Simulation summary

| Crystal | Symmetry | Functional | Calculated energy band gap [eV] |
|---|---|---|---|
| Ba₅Nb₂O₁₀ | Cmc2₁, orthorhombic | HSE06 | 4.36 |